DFT results

- tetragonal GdCr$_{2}$Si$_{2}$ (I4/mmm, No. 139): DFT-r2SCAN shear modulus μ 69 GPa, tensile modulus 169 GPa
- CuAuSn (I4/mmm): DFT-r2SCAN atomic volume 18 Å^3/atom
- rhombohedral copper(I) hexafluoroarsenate (R$\bar{3}$m, No. 166): DFT-r2SCAN formation energy per atom -1.9 eV per atom
- KFeMo2O8 (P-3m1), gap: HSE06, wavelength: 589, thickness: 500: r²SCAN+U with independent particles and HSE06's gap, at 589 nm index of refraction at λ = 589 nm (if hν is below the direct bandgap) 1.99, optical birefringence at λ = 589 nm (provided ħω is below the direct bandgap) 0.016
- LaNi2As2 (I4/mmm): DFT-r2SCAN K$_{0}$ 92 GPa
- rhombohedral ThNi$_{2}$Al (R$\bar{3}$m, No. 166): DFT-r2SCAN formation energy per atom -0.6 eV per atom
- CeCoB4 (Cmmm): DFT-PBE formation energy per atom -0.5 eV per atom
- RbAuF2 (P4/mmm): DFT-r2SCAN net magnetization 0.0 μB per atom
- AgF6Mn (P-1), element: Li: r²SCAN+U average binding energy E$_{b}$ of Li in the voids of the host lattice 5.24 eV per atom, V$_{avg}$ for Li intercalation 5.24 V, volume expansion upon Li insertion 16.5 %, number of Li atoms inserted per formula unit 1, ΔE vs. competing phases (Li-filled host) 23 meV per atom
- kesterite-type CZTS: DFT-r2SCAN net magnetization 0.0 μB per atom
- cubic Li$_{2}$Ba$_{2}$O$_{3}$ (I2$_{1}$3, No. 199): DFT-HSE06 theoretical energy band gap 3.2 eV
- Y2Ir3Si5 (Ibam): DFT-r2SCAN formation energy per atom -1.0 eV per atom
- orthorhombic TiOsP (Pnma, No. 62): r²SCAN+rVV10 mass per unit volume 10.81 g cm⁻³, energy above the lowest-energy combination of other phases -51 meV per atom, cohesive energy per atom 6.63 eV per atom, DOS(E$_{F}$) 0.59 per eV per atom
- tetragonal beryllium antimonide (P4$_{2}$/nmc, No. 137): r²SCAN+rVV10 atomic volume 19 Å^3/atom
- Au2Pb5Tb (P4/nmm): DFT-r2SCAN mass per unit volume 12.02 g cm⁻³, energy above the lowest-energy combination of other phases 16 meV per atom, DOS(E$_{F}$) 0.48 per eV per atom
- cubic Tl$_{4}$MnI$_{6}$ (Im$\bar{3}$m, No. 229): r²SCAN+U+rVV10 net magnetization 0.0 μB per atom